GGA-PBEsol gives tetragonal ordered LuSi₂Ta₀.₅Nb₀.₅O₈ (P4̄m2) an effective mass of electrons of 1.84 mₑ.
LDA gives monoclinic ordered Sn₀.₅Ge₀.₅S₀.₇₅Te₀.₂₅ (Pm) an effective mass of electrons of 0.35 mₑ.
mBJ predicts that NaLaZr2O6 (Imm2) has an effective mass of electrons of 2.40 mₑ.
LDA predicts that tetragonal ordered MgSn₀.₅Si₀.₅N₂ (I4̄) has an effective mass of electrons of 0.28 mₑ.